Compound & Symmetry & Case & Theory & Remark & Result \\
\hline
Ti$_{4}$AuGaC$_{2}$ (titanium gold gallium carbide) & P$\bar{6}$m2, hexagonal & - & vdW-DF2 & - & calculated band gap 0.00 eV \\
Y$_{4}$SiAs$_{2}$Se (100) & I$\bar{4}$m2, tetragonal & 11.5 Å film & DFT (LDA) & - & work function 4.21 eV \\
KAuBr$_{3}$ (potassium gold bromide) & C2/m, monoclinic & (100) slab, 16.2 Å film & HISS & - & electron affinity 5.13 eV \\
Sr$_{2}$Bi$_{3}$ intermetallic & Pnna, orthorhombic & V$_{\mathrm{Sr}}^{0}$ defect (site 2 of 2), 40-atom cell & hybrid DFT (HSE06) & doubtful & density of states within about 0.4 eV of the Fermi level 0.268 states/eV per atom \\
BaRh$_{2}$In$_{5}$ intermetallic & Immm, orthorhombic & (010) slab, 11.7 Å film & DFT (r2SCAN) & - & surface energy 0.90 J/m2 \\
NpSeO$_{5}$ & P2$_{1}$/m, monoclinic & 2D form, 2 layers & r²SCAN+D3(BJ) & - & largest spin moment on one atom 0.769 μB \\
Sc$_{5}$Pd$_{2}$Au intermetallic & I4/mcm, tetragonal & - & DFT (r2SCAN) & - & density of states within about 0.4 eV of the Fermi level 1.033 states/eV per atom \\
Pt4Pd4Bi & I4/mmm & - & BEEF-vdW & doubtful: it includes the strain energy of another functional's geometry & formation energy -0.09 eV/atom \\